DFT results

According to r²SCAN, rhombohedral Ag5PdAl9 in R3, No. 146 has a mean atomic volume of 17.3 Å3/atom. At the HSE level, rhombohedral BaLaPSe in R3m, No. 160 shows a mean atomic volume of 31.8 Å3/atom. According to r²SCAN, orthorhombic ordered Mg0.5Zn0.5Te in Pnma, No. 62 has a mean atomic volume of 36.2 Å3/atom. According to GGA-PBEsol, rhombohedral Pt3Ni4 in R3m, No. 160 has a mean atomic volume of 12.7 Å3/atom.